compound & symmetry & case & theory & result \\
\hline
KPb$_2$Br$_5$ & I4/mcm & (112) facet, a half layer of Br termination above a half layer of K$_2$Pb$_2$, Br, a half layer of Br and Pb, from the bulk band edges & HSE06 hybrid DFT & ionization potential 6.64 eV \\
LiPdGaF6 & P-31c & (0001) surface, ending in half a plane of Pd over 3 F & r2SCAN meta-GGA & filled surface states above valence top 0.65 eV; empty surface states below conduction bottom 0.12 eV; tensile surface stress averaged over directions -0.9 N/m \\